- reaction Me-amd* + O* → CH3NC(CH3)NCH2* + OH* on Ru(10-15), Me-amd: N,N'-dimethylacetamidinate: rev-vdW-DF2 transition-state C–H bond length for the bond being broken 1.51 Å, H–O distance in the transition state, forming bond 1.15 Å, transition-state imaginary-mode wavenumber with immobile slab atoms, sign dropped 1040 cm^-1, net charge on the adsorbate at the saddle point (Bader partitioning) -1.12 e, zero-point vibrational energy correction to the forward reaction barrier -0.17 eV
- step in which adsorbed CH2CHCH and adsorbed O react to give adsorbed CHCHCH and adsorbed OH on Rh(211): rev-vdW-DF2 transition-state C–H bond length for the bond being broken 1.31 Å, H–O distance in the transition state, forming bond 1.36 Å, transition-state imaginary-mode wavenumber with immobile slab atoms, sign dropped 1304 cm^-1, net charge on the adsorbate at the saddle point (Bader partitioning) -0.99 e, zero-point vibrational energy correction to the forward reaction barrier -0.19 eV